Formula; Space group; Functional; Result
W6Mo3Cr3C7N5; P1; PET-OMat-S (machine-learned potential); "shear sound speed (polycrystalline) 4.403 km/s; Debye temperature (elastic) 676.4 K"
PbCaBa; No. 62; HSE12s; theoretical band gap 0.53 eV